Simulation summary

crystal  system  theory  remark  result
gaseous CHI2  name: diiodomethyl radical  ωB97X-D3(BJ)  -  E$_{ZPE}$ 0.369 eV
gaseous Zn(OH)(Me-amd)⁻  doublet, anion of: (N,N'-dimethylacetamidinato)(hydroxo)zinc  ωB97X-D3(BJ)  the ion is at best metastable  E$_{ZPE}$ 3.871 eV
gaseous RuFCl2  name: dichlorofluororuthenium  ωB97X-D3(BJ)  -  E$_{ZPE}$ 0.110 eV
gaseous RhMeCl  name: chloro(methyl)rhodium  ωB97X-D3(BJ)  -  E$_{ZPE}$ 0.996 eV; harmonic frequency of the softest vibrational mode 98 1/cm; highest ν$_{harm}$ 3156 1/cm
gaseous MnOCl⁻  sextet, anion of: chlorooxomanganese  ωB97X-D3(BJ)  -  E$_{ZPE}$ 0.084 eV
gaseous TaCl2(NH2)⁺  doublet, cation of: amidodichlorotantalum  ωB97X-D3(BJ)  -  E$_{ZPE}$ 0.761 eV; harmonic frequency of the softest vibrational mode 59 1/cm; highest ν$_{harm}$ 3582 1/cm
gaseous Ti(OH)⁺  triplet, cation of: hydroxotitanium  ωB97X-D3(BJ)  -  E$_{ZPE}$ 0.308 eV
gaseous SiBr(OMe)2⁻  singlet, anion of: bromodimethoxosilicon  ωB97X-D3(BJ)  -  E$_{ZPE}$ 2.334 eV
gaseous SnCl3(NH2)⁺  doublet, cation of: amidotrichlorotin  ωB97X-D3(BJ)  -  E$_{ZPE}$ 0.751 eV; harmonic frequency of the softest vibrational mode 53 1/cm; highest ν$_{harm}$ 3537 1/cm
gaseous HfF2(NMe2)⁺  singlet, cation of: (dimethylamido)difluorohafnium  ωB97X-D3(BJ)  -  E$_{ZPE}$ 2.360 eV
gaseous Ni(O2CH)2⁺  doublet, cation of: bis(formato)nickel  ωB97X-D3(BJ)  -  E$_{ZPE}$ 1.347 eV
gaseous MoH(CO)5⁺  singlet, cation of: pentacarbonylhydridomolybdenum  ωB97X-D3(BJ)  -  E$_{ZPE}$ 1.344 eV
gaseous WCl5(PMe3)⁻  triplet, anion of: pentachloro(trimethylphosphine)tungsten  ωB97X-D3(BJ)  -  E$_{ZPE}$ 3.319 eV
gaseous Mo(O)H2⁺  doublet, cation of: dihydridooxomolybdenum  ωB97X-D3(BJ)  -  E$_{ZPE}$ 0.445 eV
gaseous AlF⁺  doublet, cation of: aluminium monofluoride  ωB97X-D3(BJ)  -  E$_{ZPE}$ 0.058 eV; vibrational constant ω$_e$ 940 1/cm
gaseous Sb(OEt)3  name: triethoxoantimony  ωB97X-D3(BJ)  -  E$_{ZPE}$ 5.776 eV